Calculations on an O atom (bonded to H and O; donating an H bond to N) of intact adsorbed H2O2 on bare β-Si3N4(0001) (coverage 0.67 per nm²) with r2SCAN ΔSCF on r2SCAN+rVV10 geometries (remark: not checked against measurements; the surface is metastable, as it has a lower form; at best metastable, as a reacted form is lower) yield a ΔEIS(O 1s) relative to O bonded to H and O in gaseous H2O2 of 0.89 eV. With CCSD(T)//ωB97X-D3(BJ), we obtain for the gas-phase dissociative electron attachment e⁻ + BMe2(dmp) → BMe2⁻ + dmp (dmp: 3-dimethylaminopropyl) (remark: not checked against measurements) a thermodynamic threshold (T = 0 K) of 4.86 eV. Calculations on vacancy-mediated Nb diffusion in RhAl (rhodium aluminide) (Pm-3m, no. 221) (on the Rh sublattice, in a pair with one Rh vacancy) with r2SCAN meta-GGA (remark: this method missed its lab check; an upper bound) yield an activation energy for diffusion with a frozen-in vacancy concentration of 3.54 eV. Calculations on a single Pd adatom at a B step (with a triangular microfacet) of Au(111) with RPBE (remark: the same calculation in r2SCAN+rVV10 missed its lab check on metal adatoms) yield an adsorption energy at the step foot, relative to the free atom (negative = bound) of -2.680 eV. Calculations on a Zn atom (bonded to 4 O and 1 H; to 4 O without the defect; 2.19 Å from the defect) at interstitial H (charge -1; as H on metal; nearest metals Zn at 1.6 Å, In at 1.9 Å, Zn at 2.2 Å, In at 3.2 Å and In at 3.2 Å) in amorphous In-Zn oxide (In:Zn = 1:1) with r2SCAN meta-GGA (remark: not checked against measurements; a learned potential made the glass; usually not the lowest form at this charge; without the cell's charged background, about 0.2 eV higher per unit of positive charge; with the core hole its sign may differ) yield a Zn 1s XPS binding energy shift (initial-state approximation) referenced to the mean of all Zn sites in the defect-free film of 0.25 eV and an initial-state Zn 1s core-level shift (CLS) from the same atom's binding energy in the pristine structure of 0.00 eV. Calculations on solute Ca atoms in Re (rhenium) (P6_3/mmc, no. 194) with optB86b-vdW on r2SCAN geometries (remark: the same calculation in r2SCAN missed its lab check on differences between solutes; may not be converged with the cell's size; this route is in doubt) yield an equilibrium activation energy for diffusion by the vacancy mechanism, relative to its most stable site of 4.17 eV. With r2SCAN meta-GGA, we obtain for an O atom (bonded to 2 In and 2 Zn; 2.98 Å from the defect) at interstitial H (charge -1; as H on metal; nearest metals Zn at 1.6 Å, In at 1.8 Å, Zn at 2.4 Å, Zn at 2.9 Å and Zn at 3.1 Å) in non-crystalline In-Zn oxide of metal composition In:Zn = 1:2 (remark: not checked against measurements; a learned potential made the glass; usually not the lowest form at this charge; without the cell's charged background, about 0.2 eV higher per unit of positive charge; with the core hole its sign may differ) an O 1s XPS binding energy shift (initial-state approximation) referenced to the mean of all O sites in the defect-free film of -0.29 eV and an initial-state O 1s core-level shift (CLS) from the same atom's binding energy in the pristine structure of -0.17 eV. With rev-vdW-DF2, we obtain for *CH3NH2 → *CH3NH + *H on the Si/Ti-terminated Ti5Si3(0001) facet (remark: not checked against measurements; the program warned about an electronic state) an energy change of the surface reaction, each species adsorbed on its own of -1.76 eV. With r2SCAN meta-GGA, we obtain for a Ga atom (bonded to 5 O; 3.98 Å from the defect) at an O vacancy holding one H (charge -1; as H on metal; the missing O was bonded to 2 In and 2 Ga; nearest metals Ga at 1.9 Å, In at 2.1 Å, In at 2.2 Å, Ga at 2.3 Å and Ga at 3.6 Å) in non-crystalline In-Ga oxide of metal composition In:Ga = 1:1 (remark: such values missed their lab check; a learned potential made the glass; metals trap two of the electrons, and in HSE06 such forms are almost never as stable as charge +1) a gallium-71 quadrupolar coupling C_Q of 21.5 MHz and an electric field gradient asymmetry parameter of 0.22. With DD-PBE0 on HSE06 geometries, we obtain for K_i–C_O in quartz (silicon dioxide) (P3_221, no. 154) (charge 0, spin 1/2, about C1 symmetry, nucleus: Si with 3 O at 1.61 to 1.65 Å and 1 C at 1.84 Å, part of the defect, 1.84 Å from the atom with the most spin) (remark: the isotropic part lacks core polarization) a Si-29 contact hyperfine constant of 48.3 MHz and a ²⁹Si anisotropic hyperfine parameter b (with A∥ = a + 2b) of -1.72 MHz. With optB88-vdW//rev-vdW-DF2, we obtain for the HCOO adsorbate on Ir(211) precovered with acetylacetonate (acac) at an areal density of 1.6 nm⁻² (1.82 nm² cell, acac: acetylacetonate) (remark: the same calculation in rev-vdW-DF2 missed its lab check on clean surfaces; the layer rearranges into a lower form than its reference; the search may have missed a lower arrangement of the layer) an E_f [H2O(g)/CH4(g)/H2(g) reference] of 0.33 eV. With harmonic transition-state theory on rev-vdW-DF2, we obtain for the reaction Ni(tmeda)Cl2* + Al(CH3)2* → Ni(tmeda)Cl* + Al(CH3)2Cl* on Ni(111) (tmeda: tetramethylethylenediamine) (remark: this method missed its lab check on barriers; a bond is so stretched that an adsorbate may be little more than its pieces; a pose with a barely broken bond is lower; the path may rise further; only an estimate, as no saddle converged) a lg(k_rev/s⁻¹) at 300 °C, site-normalised, unit coverages of 5.0. With ωB97M-V/C-PCM//B3LYP-D4, we obtain for water attack on cluster-modeled Y2O3 (YCl2(H2O)-OY(OH)2(H2O)) with Y-O bond rupture in aqueous solution (microsolvated by 3 additional waters, hydrolysis in pure water) (remark: this method missed its lab check; the metal has fewer neighbors than in many solids, so may react far more easily than its film; the metal may hold too few waters; ωB97M-V's barriers on metals are below measured ones; forms with a further bridge, which can be much lower, were left out) a ΔG‡(25 °C, largest rise from reactants or any earlier minimum) of 73.4 kJ/mol and a lg(k/s⁻¹) per bond from Eyring theory in pure H2O at 25 °C of -0.1. With transition-state theory with Eckart tunneling on ωB97M-V//ωB97X-D3(BJ), we obtain for the gas-phase reaction Hf(N(CH3)2)3Cp + SiH3NHSiH3 → Hf(N(SiH3)2)(N(CH3)2)3 + CpH (second reactant: a molecular model of an imide bridge; surface modeled: silicon nitride) (remark: not checked against measurements) a log10 k_HPL at 300 °C (k in cm³/molecule/s) of -25.9. Calculations on a (001)-oriented freestanding β-Ga2O3 (C2/m) film 3 cation layers thick (indices based on a 12.2 × 3.0 × 5.8 Å unit cell, bare surfaces) with r2SCAN+rVV10 (remark: not checked against measurements; it may have no barrier to the lower form; only metastable) yield a surface stress component parallel to the 3.04 Å lattice vector (positive = tensile) of 0.02 N/m, a surface stress perpendicular to the 3.04 Å cell edge (tensile positive) of 1.85 N/m and an absolute off-diagonal component of the surface stress tensor, with one axis along the 3.04 Å cell edge of 0.58 N/m. Calculations on Ca on Y's site next to Hf on Y's site in cubic Y2O3 (Ia-3) (charge +1, spin 1/2, on the Y site with 6 O at a mean 2.28 Å and the Y site with 6 O at a mean 2.28 Å, about C1 symmetry, nucleus: Hf with 6 O at 2.06 to 2.21 Å, part of the defect, 5.6 Å from the atom with the most spin) with HSE06 hybrid DFT yield a N↑ − N↓ in the atom's Voronoi cell of 0.000 electrons. Calculations on a C atom (in C5H7O2; bonded to O and 2 C; one of 2 alike) of reacted acetylacetone (enol) (split into C5H7O2 (on Zn) and H (on O)) on adsorbate-free wurtzite-type ZnO(10-10) (0.75 nm⁻² coverage) with r2SCAN ΔSCF on r2SCAN+rVV10 geometries (remark: other products may be lower; less sure, as electrons probably drifted into a level that the hole pulls down) yield an EB(C 1s) (adsorbate-free surface E_vac = 0, calibrated to one experimental line) of 292.00 eV. With r2SCAN+rVV10, we obtain for the reaction PH3(g) → PH2* + H* (dissociative adsorption; PH2 goes to the In rest atom and H to the In adatom) at an adatom and the nearest rest atom (bare In and bare In) on clean InN(0001) with a 2×2 In-adatom reconstruction (A = 1.30 nm² per surface cell) (remark: its electronic state is in doubt) a formed P-In bond length in the final state (FS) of 2.55 Å and a formed H-In bond length in the final state (FS) of 2.03 Å. Calculations on an ordered monolayer of the phosphonic acid C11H25O3P (R-PO(OH)2 → RPO3H* + ½ H2, R = undecyl) on pristine NiAl(110) (3.46 × 10¹⁴ molecules/cm², 2 per cell) with rev-vdW-DF2 (remark: this kind of calculation missed its lab check; such changes were mostly too negative) yield a coating-induced work function change of -1.67 eV. Calculations on a surface O atom (bonded to 2 Hf, and to Si of the adsorbate; 0.1 Å above the adsorbate-free surface's top heavy atom) beside reacted SiMe2Cl2 (split into C2H6ClSi (on Hf and O) and Cl (on Hf)) on bare monoclinic HfO2(-111) (coverage 0.76 per nm²) with r2SCAN on r2SCAN+rVV10 geometries (remark: other products may be lower) yield an atoms-in-molecules (AIM) charge on O in the ground state of -1.51 e and a QTAIM charge of O in the presence of the core hole, including the hole's charge of -0.89 e. Calculations on the gas-phase reaction Hf(CH3O)(MeCp)2(CH3) + cyclo[OSiH2OSiH2OSiH2] → Hf(OSiH2OSiH2OSiH2(cyclo[C(CH3)CHCHCHCH]))(CH3O)(MeCp)(CH3) (second reactant: a molecular model of a siloxane ring of three Si; surface modeled: silica) with ωB97M-V//ωB97X-D3(BJ) (remark: not checked against measurements) yield a ΔrH(298 K) of 41.6 kJ/mol, a Gibbs free energy change for the reaction at 100 °C and 1 bar of 99.2 kJ/mol, a Gibbs free energy change for the reaction at 200 °C and 1 bar of 116.3 kJ/mol, a Gibbs free energy change for the reaction at 300 °C and 1 bar of 133.5 kJ/mol and a Gibbs free energy change for the reaction at 400 °C and 1 bar of 150.7 kJ/mol. With r2SCAN meta-GGA, we obtain for a Ga atom (bonded to 4 O; 3.28 Å from the defect) at an O vacancy (charge +2; the missing O was bonded to 2 Ga and 1 Zn; nearest metals Ga at 1.9 Å, Zn at 2.6 Å, Ga at 2.6 Å, Ga at 3.3 Å and Zn at 3.4 Å) in non-crystalline In–Ga–Zn oxide with [In]:[Ga]:[Zn] = 1:3:2 (remark: such values missed their lab check; a learned potential made the glass) a gallium-71 quadrupolar coupling C_Q of -18.1 MHz and an electric field gradient asymmetry parameter of 0.24. With r2SCAN+rVV10 with PBEsol's Born charges and ε∞, we obtain for rocksalt SrO with 4 Sr replaced by Ba in a supercell of 16 formula units (single stress-free SQS, space group P1, pseudocubic axes a ≤ b ≤ c, single-domain response at 0 K and constant strain) (remark: this method missed its lab check) a ⟨εs⟩ of 24.5, a static εr (E ∥ a) of 25.5, a static εr along b of 24.2 and a static k value in the c direction of 23.9. With ωB97M-V/C-PCM//B3LYP-D4, we obtain for the aqueous oxidation of the Si-H bond of Si(GeH3)3-H (a cluster model of SiGe) by H2SO5 (3 further explicit waters, etchant at 1 mol/L, its parts already together, one-step oxidation) (remark: this method missed its lab check; probably too high, as this functional overestimates saddles with a long O-O bond) a Gibbs free energy of activation relative to the separated reactants at 25 °C (Si–O and H–O forming, Si–H and O–O breaking, 2 H transferred) of 155.4 kJ/mol. With RPBE//rev-vdW-DF2, we obtain for the reaction Ru(dmpd)2* + O* → Ru(CH3C(CH)CHC(CH2)CH3)(dmpd)* + OH* on Ru(0001) precovered with 7.5 O per nm² (1.59 nm² cell, dmpd: 2,4-dimethylpentadienyl) an activation barrier from reactants adsorbed at infinite separation of 2.04 eV. Calculations on the point defect Co_Ni in Ni3Si (trinickel silicide) (Pm-3m, no. 221) with RPBE on r2SCAN geometries yield a Co site moment, m(Co) of 0.2 μ_B. Calculations on interstitial O in monoclinic ZrO2 (P21/c) (net spin 0 μB at charge +2 and 1 μB at charge +1) with r2SCAN meta-GGA (remark: one charge is never the lowest (negative U); from an extrapolated curve; such values missed their lab check) yield a reorganization energy in charge state +2, from the optimized geometry of charge state +1 of 0.88 eV and a Huang–Rhys factor on the q = +2 potential energy surface, starting from the q = +1 structure of 16. Calculations on a ferroelectric Pca2_1 Hf0.5Zr0.5O2(001) film sandwiched between Mo(110) electrodes under short-circuit conditions (8 cation planes thick, ordered alloy, bcc Mo strained to fit the film, abrupt single-domain model, polarization counted from cubic fluorite, with V in place of all the outermost cations and 1/2 O added for each outermost cation at its top interface, at the top electrode) with r2SCAN+rVV10 (remark: this method missed its lab check; sensitive to spin; includes any change in the interface's bonding) yield a Φn(P away from electrode) − Φn(P toward electrode) of -0.11 eV and an effective screening length of -0.009 Å. With rev-vdW-DF2//r2SCAN+rVV10, we obtain for the reaction LaI2* + Cl* + HI(g) → LaI3* + HCl(g) at a top La atom (originally bonded to 8 Cl) on (10-10) facet of LaCl3 (surface area of 1.96 nm² per cell) (remark: not checked against measurements; a state may be metastable) a reaction energy of the ligand's uptake of 0.18 eV. Calculations on V_As near the Al0.25Ga0.75As/GaAs(001) interface, with the Al0.25Ga0.75As pseudomorphic (7.8 Å into the Al0.25Ga0.75As from interface 2, at a site bonded to 1 Al + 3 Ga, Fermi level at the VBM of GaAs, against grey As) with HSE06 hybrid DFT (remark: one site in one model; not converged with the cell's size; not checked against measurements) yield a defect formation energy in charge state -2 of 5.61 eV and a defect formation energy in charge state -3 of 6.69 eV. Calculations on the point defect Mn_Si in MoSi2 (molybdenum disilicide) (I4/mmm, no. 139) (chemical potentials bounded by the elemental phases or spontaneous vacancy formation, competing compounds not considered) with RPBE on r2SCAN geometries (remark: not checked against measurements; may not be converged with the cell's size) yield a defect formation energy of dissolved Mn, Mo-rich chemical potentials, bulk Mn reference of 0.82 eV and a defect formation energy of dissolved Mn, Si-rich chemical potentials, bulk Mn reference of 1.51 eV. Calculations on aqueous Si-N bond rupture in the Si(OSiH3)2(NH2)-NHSiH3 cluster model of Si oxynitride with H2F3⁻ as the etching species (associative attack at 1 molar etchant, with 3 more water molecules included explicitly) with ωB97M-V/C-PCM//B3LYP-D4 (remark: this method missed its lab check) yield a Gibbs free energy of association of the separated reactants into the reactant complex at 25 °C of 38.1 kJ/mol, a G_rel of the 1st TS (forming Si–F bond, 25 °C, zero at separated reactants) of 43.9 kJ/mol, a free-energy difference at 25 °C (first intermediate, an adduct, minus separated reactants) of -20.0 kJ/mol, a ΔG(separated reactants → adduct Int2) at 25 °C of 14.2 kJ/mol, a Gibbs free energy of TS3 (Si-F bond formation) relative to the separated reactants at 25 °C of 42.7 kJ/mol and a relative free energy ΔG of the adduct INT3 at 25 °C with the separated reactants as reference of -44.9 kJ/mol.